Simulation summary

MgWCl6 in R-3 by HSEsol -> average volume per atom 21.9 A^3/atom
rhombohedral As₃Ga₇P₄ in No. 160 by r²SCAN+SOC (remark: doubtful: it includes the strain energy of another functional's geometry) -> enthalpy of formation -0.49 eV per atom
ZrIn2Ga in I4/mmm by LDA -> average volume per atom 19.6 A^3/atom
Al2NP in P3m1 by BEEF-vdW -> average volume per atom 15.3 A^3/atom
rhombohedral LaO₂Y in No. 166 by HSE06 -> enthalpy of formation -2.95 eV per atom
Sn3SSe2 in C2/c by r2SCAN -> softest optical mode frequency at q = 0 (negative if unstable) -69.67 1/cm
ZrTi2SnS8 in P2/m, -0.75% biaxial strain in the (001) plane by rVV10 -> softest optical mode frequency at q = 0 (negative if unstable) -99.02 1/cm
monoclinic GeNa₂SeTe in No. 11 by PBEsol (remark: without LO-TO splitting) -> highest optical phonon frequency at Γ 258 1/cm
tetragonal PdTa₂ in No. 139 by N12 -> softest optical mode frequency at q = 0 (negative if unstable) 103.3 1/cm
rhombohedral Na₄P₂Ra in No. 166 by r²SCAN+SOC -> average volume per atom 26.2 A^3/atom
triclinic AgF₆Ti in No. 2, +1.5% biaxial strain in the (001) plane, other dimensions held by BLYP -> largest atomic spin magnetic moment 0.604 Bohr magnetons
rhombohedral BaPdZn₂ in No. 166 by OFR2 -> enthalpy of formation -0.43 eV per atom